Computed values

amorphous InGaZnO4 (cooled at 3 K/ps), Zn atom (bonded to 4 O; to 5 O without the defect; 3.63 Å from the defect) at interstitial H (charge -1; as H on metal; nearest metals Zn at 1.6 Å, Zn at 1.7 Å, Ga at 2.7 Å, In at 2.9 Å and In at 3.3 Å) / r2SCAN (remark: such values missed their lab check; a learned potential made the glass; usually not the lowest form at this charge) / zinc-67 quadrupolar coupling C_Q 21.4 MHz / η_Q 0.13